First-principles data

With DFT (r2SCAN), we obtain for In5GaN6 (P3m1) (-3% uniaxial strain along [11-20]) a mean transverse strain of 0.886 %. Calculations on FePtNi2 (#187) (+1.2% uniaxial strain along [1-100]) with DFT (PBE) yield a mean transverse strain of -0.336 %. With DFT (PBEsol), we obtain for CoAg (#166) (+0.75% uniaxial strain along [0001]) a mean transverse strain of -0.164 %. Calculations on ordered Mg0.5Cd0.5Te (#122) (+3% uniaxial strain along [001]) with DFT (PBEsol) yield a mean transverse strain of -1.204 %. Calculations on ordered Si0.5Ge0.25Sn0.25 (#156) (-1.5% uniaxial strain along [11-20]) with DFT (LDA) yield a mean transverse strain of 0.361 %. With DFT (PBEsol), we obtain for t-ZrO2 (-0.75% uniaxial strain along [110]) a mean transverse strain of 0.162 %. With DFT (PBE), we obtain for KNbS3 (R3m) (+1.5% uniaxial strain along [0001]) a mean transverse strain of -0.321 %. Calculations on Hf2SnSiO8 (#119) (+1.2% uniaxial strain along [110]) with DFT (PBE) yield a mean transverse strain of -0.438 %. With DFT (PBE), we obtain for HfZr2N3 (#164) (+1.5% uniaxial strain along [0001]) a mean transverse strain of -0.438 %. With DFT (PBE), we obtain for Nb2CuCo (#123) (-1% uniaxial strain along [110]) a mean transverse strain of 0.474 %. Calculations on Ga3AlO6 (R3) (+2.4% uniaxial strain along [11-20]) with DFT (PBEsol) yield a mean transverse strain of -0.664 %. With DFT (PBEsol), we obtain for SrPbGe2O6 (#123) (+0.75% uniaxial strain along [001]) a mean transverse strain of -0.211 %. Calculations on ordered Ta0.5Nb0.5C (#166) (+0.75% uniaxial strain along [0001]) with DFT (PBEsol) yield a mean transverse strain of -0.203 %. With DFT (r2SCAN), we obtain for Si2CGe (#115) (+2% uniaxial strain along [110]) a mean transverse strain of -0.475 %. With DFT (LDA), we obtain for Pt6Ge2Si (#189) (+2% uniaxial strain along [1-100]) a mean transverse strain of -0.865 %. With DFT (LDA), we obtain for Co2Ag3Cu11 (#156) (-1.6% uniaxial strain along [0001]) a mean transverse strain of 0.454 %. Calculations on WMoSSe3 (P3m1) (+1.6% uniaxial strain along [11-20]) with PBE+D3(BJ) yield a mean transverse strain of -0.288 %. With DFT (PBEsol), we obtain for Fe7Co4Ni3 (#123) (-0.75% uniaxial strain along [001]) a mean transverse strain of 0.321 %. Calculations on delta2-MoN (+0.75% uniaxial strain along [1-100]) with DFT (PBEsol) yield a mean transverse strain of -0.183 %. With DFT (PBE), we obtain for rhombohedral Al4C3 (+2% uniaxial strain along [0001]) a mean transverse strain of -0.233 %. Calculations on VO (#166) (+1% uniaxial strain along [0001]) with DFT (PBE) yield a mean transverse strain of -0.189 %. Calculations on Pt3Cd3Ga2 (#25) (+0.8% uniaxial strain along [001]) with DFT (PBE) yield a mean transverse strain of -0.257 %. With DFT (r2SCAN), we obtain for LaYLu2O6 (#6) (-2% uniaxial strain along [100]) a mean transverse strain of 0.530 %. With DFT (PBE), we obtain for ordered AlAs0.5Sb0.5 (#156) (+1% uniaxial strain along [0001]) a mean transverse strain of -0.188 %. With DFT (PBE), we obtain for ordered Ge0.75Si0.25 (#164) (-0.8% uniaxial strain along [0001]) a mean transverse strain of 0.116 %. Calculations on CdMn2Te3 (#156) (-1% uniaxial strain along [0001]) with DFT (PBE) yield a mean transverse strain of 0.356 %. Calculations on Ca2ZnN2 (#139) (+1.2% uniaxial strain along [110]) with DFT (PBE) yield a mean transverse strain of -0.218 %. With DFT (PBEsol), we obtain for Fe2P-type BaCl2 (-1% uniaxial strain along [0001]) a mean transverse strain of 0.290 %. With DFT (PBEsol), we obtain for ScAlO3 (R32) (-1% uniaxial strain along [0001]) a mean transverse strain of 0.242 %. With DFT (PBEsol), we obtain for ordered Si0.5Ge0.5 (#187) (-2% uniaxial strain along [11-20]) a mean transverse strain of 0.374 %. Calculations on β-tin Si (+3% uniaxial strain along [110]) with DFT (PBEsol) yield a mean transverse strain of -0.940 %. Calculations on WMo3N4 (P-3m1) (-2% uniaxial strain along [1-100]) with DFT (LDA) yield a mean transverse strain of 0.524 %.